AuCuPd2V6 (Amm2), [001] axis strained uniaxially by -3% by DFT-PBEsol → lowest zone-centre optic mode frequency (negative when imaginary) 59.25 cm^-1
Ga2In2As2PSb (P2) by DFT (r2SCAN) → lowest zone-centre optic mode frequency (negative when imaginary) 54.70 cm^-1
Zr6WPt (I4/mmm), -2.4% uniaxial strain along [110], other dimensions held by PET-MAD-S 1.6 (machine-learned potential) → lowest zone-centre optic mode frequency (negative when imaginary) 93.26 cm^-1
CaRh2TlPb (I4mm), at 5 GPa by DFT-PBEsol → lowest zone-centre optic mode frequency (negative when imaginary) 45.21 cm^-1
AlSbSiS (P3m1) by r²SCAN+D3(BJ) → lowest zone-centre optic mode frequency (negative when imaginary) 75.85 cm^-1, lattice thermal conductivity (κxx + κyy + κzz)/3 at 300 K 22.27 W/(m·K), 300 K lattice thermal conductivity (LTC) transverse to the c axis 32.26 W/(m·K), κph ∥ c at 300 K 2.297 W/(m·K), mean κ_lat of the monoisotopic crystal at T = 300 K 22.78 W/(m·K)
Ti3Te2Se (R32) by DFT (r2SCAN) → lowest zone-centre optic mode frequency (negative when imaginary) 126.5 cm^-1
ZnHg4S5 (I-4m2), [100] axis strained uniaxially by +0.5% by Stillinger-Weber (force field) → lowest zone-centre optic mode frequency (negative when imaginary) 34.97 cm^-1
Zn2Au4YLa5 (I4mm) by MACE-MPA-0 (machine-learned potential) → lowest zone-centre optic mode frequency (negative when imaginary) 16.89 cm^-1